Within DFT-r2SCAN, Al on Si's site in HfSiO4 (space group I41/amd) (charge -1, D2d symmetry, atom: the defect's Al, with 4 O as neighbours) is found to have a largest eigenvalue of the on-site force-constant matrix (all other atoms held fixed) of 45.2 eV/Å², an on-site force constant along the intermediate principal axis (all other atoms fixed) of 26.2 eV/Å² and a lowest eigenvalue of the single-atom Hessian (all other atoms frozen) of 26.2 eV/Å².
Sn on Si's site next to interstitial O in alpha-quartz SiO2 (space group P3221) (charge -2, C1 symmetry, atom: the defect's O, with 2 Si and 1 Sn as neighbours) was studied in DFT-r2SCAN, where its largest eigenvalue of the on-site force-constant matrix (all other atoms held fixed) equals 28.0 eV/Å², its on-site force constant along the intermediate principal axis (all other atoms fixed) equals 20.3 eV/Å² and its lowest eigenvalue of the single-atom Hessian (all other atoms frozen) equals 6.13 eV/Å².
The B–Be complex (B$_{\mathrm{Al}}$–Be$_{\mathrm{Al}}$) in wurtzite AlN (charge -1, C1 symmetry, atom: the defect's Be, with 4 N as neighbours) was studied in DFT-r2SCAN, where its largest eigenvalue of the on-site force-constant matrix (all other atoms held fixed) equals 10.8 eV/Å², its on-site force constant along the intermediate principal axis (all other atoms fixed) equals 9.76 eV/Å² and its lowest eigenvalue of the single-atom Hessian (all other atoms frozen) equals 6.46 eV/Å².
The C–Ge complex (C$_{\mathrm{Si}}$–Ge$_{\mathrm{Si}}$) in beta-Si$_3$N$_4$ (charge 0, Cs symmetry, atom: the defect's C, with 4 N as neighbours) was studied in DFT-r2SCAN, where its largest eigenvalue of the on-site force-constant matrix (all other atoms held fixed) equals 27.6 eV/Å², its on-site force constant along the intermediate principal axis (all other atoms fixed) equals 27.0 eV/Å² and its lowest eigenvalue of the single-atom Hessian (all other atoms frozen) equals 23.9 eV/Å².
Within DFT-r2SCAN, the H interstitial in α-GaN (charge -1, C3v symmetry, atom: the defect's H, with 3 Ga as neighbours) is found to have a largest eigenvalue of the on-site force-constant matrix (all other atoms held fixed) of 7.72 eV/Å², an on-site force constant along the intermediate principal axis (all other atoms fixed) of 7.56 eV/Å², a lowest eigenvalue of the single-atom Hessian (all other atoms frozen) of 5.60 eV/Å² and a ΔZPE (H − D, harmonic approximation) of 74 meV.
Mg on Si's site in diamond cubic Si (space group Fd-3m) (charge 0, C3v but nearly Td symmetry, atom: the defect's Mg, with 4 Si as neighbours) was studied in DFT-r2SCAN, where its largest eigenvalue of the on-site force-constant matrix (all other atoms held fixed) equals 8.16 eV/Å², its on-site force constant along the intermediate principal axis (all other atoms fixed) equals 5.09 eV/Å² and its lowest eigenvalue of the single-atom Hessian (all other atoms frozen) equals 5.03 eV/Å².
Within DFT-r2SCAN, the C–C complex (C$_{\mathrm{N}}$–C$_{\mathrm{N}}$) in Si$_2$N$_2$O (space group Cmc2$_1$, no. 36) (charge 0, C1 symmetry, atom: one of the defect's two C, with 3 Si as neighbours) is found to have a largest eigenvalue of the on-site force-constant matrix (all other atoms held fixed) of 37.1 eV/Å², an on-site force constant along the intermediate principal axis (all other atoms fixed) of 35.7 eV/Å² and a lowest eigenvalue of the single-atom Hessian (all other atoms frozen) of 8.58 eV/Å².
N on O's site next to Si on Zr's site in monoclinic ZrO2 (space group P21/c) (charge +3, at a 3-fold site of O, C1 symmetry, atom: the defect's Si, with 4 O and 1 N as neighbours) was studied in DFT-r2SCAN, where its largest eigenvalue of the on-site force-constant matrix (all other atoms held fixed) equals 37.1 eV/Å², its on-site force constant along the intermediate principal axis (all other atoms fixed) equals 30.2 eV/Å² and its lowest eigenvalue of the single-atom Hessian (all other atoms frozen) equals 22.9 eV/Å².
C on Si's site next to O on C's site in 4H-SiC (space group P63mc) (4H polytype, charge 0, Cs symmetry, atom: the defect's C, with 3 C as neighbours) was studied in DFT-r2SCAN, where its largest eigenvalue of the on-site force-constant matrix (all other atoms held fixed) equals 25.3 eV/Å², its on-site force constant along the intermediate principal axis (all other atoms fixed) equals 24.9 eV/Å² and its lowest eigenvalue of the single-atom Hessian (all other atoms frozen) equals 7.16 eV/Å².
The C interstitial in baddeleyite-type HfO$_2$ (charge +4, C1 symmetry, atom: the defect's C, with 4 O and 4 Hf as neighbours) was studied in DFT-r2SCAN (remark: the structure may be metastable in r2SCAN), where its largest eigenvalue of the on-site force-constant matrix (all other atoms held fixed) equals 44.1 eV/Å², its on-site force constant along the intermediate principal axis (all other atoms fixed) equals 38.0 eV/Å² and its lowest eigenvalue of the single-atom Hessian (all other atoms frozen) equals 34.5 eV/Å².
N on O's site next to N on O's site in Cu2O (space group Pn-3m) (charge -1, D2d symmetry, atom: the other of the defect's two N, with 4 Cu as neighbours) was studied in DFT-r2SCAN (remark: a nearby empty level may soften the modes too much), where its largest eigenvalue of the on-site force-constant matrix (all other atoms held fixed) equals 21.8 eV/Å², its on-site force constant along the intermediate principal axis (all other atoms fixed) equals 21.6 eV/Å² and its lowest eigenvalue of the single-atom Hessian (all other atoms frozen) equals 20.2 eV/Å².
The C–H complex (C$_{\mathrm{As}}$–H$_{\mathrm{i}}$) in zincblende GaAs (space group F$\bar{4}$3m, no. 216) (charge 0, C3v symmetry, atom: the defect's H, with 1 C as neighbours) was studied in DFT-r2SCAN, where its largest eigenvalue of the on-site force-constant matrix (all other atoms held fixed) equals 27.0 eV/Å², its on-site force constant along the intermediate principal axis (all other atoms fixed) equals 1.96 eV/Å², its lowest eigenvalue of the single-atom Hessian (all other atoms frozen) equals 1.96 eV/Å² and its ΔZPE (H − D, harmonic approximation) equals 73 meV.
The N–vacancy complex (N$_{\mathrm{O}}$–v$_{\mathrm{O}}$) in corundum (Al$_2$O$_3$) (charge +1, C1 symmetry, atom: the defect's N, with 4 Al as neighbours) was studied in DFT-r2SCAN, where its largest eigenvalue of the on-site force-constant matrix (all other atoms held fixed) equals 37.1 eV/Å², its on-site force constant along the intermediate principal axis (all other atoms fixed) equals 24.5 eV/Å² and its lowest eigenvalue of the single-atom Hessian (all other atoms frozen) equals 14.9 eV/Å².
Within DFT-r2SCAN, the H–H complex (H$_{\mathrm{i}}$–H$_{\mathrm{i}}$) in anatase TiO$_2$ (space group I4$_1$/amd, no. 141) (charge +2, C2h symmetry, atom: the other of the defect's two H, with 1 O as neighbours) is found to have a largest eigenvalue of the on-site force-constant matrix (all other atoms held fixed) of 44.6 eV/Å², an on-site force constant along the intermediate principal axis (all other atoms fixed) of 3.05 eV/Å², a lowest eigenvalue of the single-atom Hessian (all other atoms frozen) of 2.06 eV/Å² and a ΔZPE (H − D, harmonic approximation) of 90 meV.
Within DFT-r2SCAN, the N–Si complex (N$_{\mathrm{O}}$–Si$_{\mathrm{Ga}}$) in ZnGaInO$_4$ (space group P2/m, no. 10) (Ga and Zn ordered in rows, charge +1, C1 symmetry, atom: the defect's N, with 1 Si, 1 Ga and 1 Zn as neighbours) is found to have a largest eigenvalue of the on-site force-constant matrix (all other atoms held fixed) of 25.9 eV/Å², an on-site force constant along the intermediate principal axis (all other atoms fixed) of 13.9 eV/Å² and a lowest eigenvalue of the single-atom Hessian (all other atoms frozen) of 8.18 eV/Å².
The P–Si complex (P$_{\mathrm{In}}$–Si$_{\mathrm{In}}$) in zincblende InP (charge +1, Cs symmetry, atom: the defect's P, with 3 P as neighbours) was studied in DFT-r2SCAN (remark: the defect has a further local mode, which wasn't calculated; further local modes may be missing), where its largest eigenvalue of the on-site force-constant matrix (all other atoms held fixed) equals 9.55 eV/Å², its on-site force constant along the intermediate principal axis (all other atoms fixed) equals 9.17 eV/Å² and its lowest eigenvalue of the single-atom Hessian (all other atoms frozen) equals 6.72 eV/Å².